Computed values

* 4H-SiC (P63mc), vanadium (V, which isn't a vacancy) on Si's site next to a vacancy of C, 4H polytype, charge 0, spin 1/2, on the hexagonal site of C and the hexagonal site of Si, about Cs symmetry, nucleus: Si with 4 C at 1.87 to 1.90 Å, 3.13 Å from the atom with the most spin, mean of 4 alike: HSE06 (remark: the isotropic part lacks core polarization) smallest-magnitude principal value of the ²⁹Si hyperfine tensor -19.5 MHz, ²⁹Si A-tensor principal component of second-largest magnitude -19.8 MHz, largest-magnitude principal component of A(²⁹Si) -22.6 MHz
* c-Si, complex formed by a Mn interstitial and substitutional Ga ($\mathrm{Mn_{i}}$–$\mathrm{Ga_{Si}}$), charge +1, spin 5/2, about C3v symmetry, nucleus: Si with 4 Si at 2.35 to 2.36 Å, 4.48 Å from the atom with the most spin, mean of 6 alike: HSE06 (remark: the isotropic part lacks core polarization) smallest-magnitude principal value of the ²⁹Si hyperfine tensor -0.95 MHz, ²⁹Si A-tensor principal component of second-largest magnitude -1.06 MHz, largest-magnitude principal component of A(²⁹Si) -1.72 MHz